Computed values

[r2SCAN+rVV10] amorphous SiO2 with 4.1 OH per nm², reaction O-[C6H12BO2]* + MoCl5 → O-MoCl4* + [C6H12BO2]Cl at a full inhibitor layer of pinacolborane (bound by HBpin + H* → BC6H12O2* + H2; 2.8 per nm²), less one molecule per cell,, 1.45 nm² cell (remark: one patch of a glass that a learned potential made; the slab has a lower form): reacting B-Cl distance at the transition state = 1.90 Å, reacting Mo-O distance at the transition state = 2.05 Å, reacting B-O distance at the transition state = 2.08 Å, reacting Mo-Cl distance at the transition state = 2.51 Å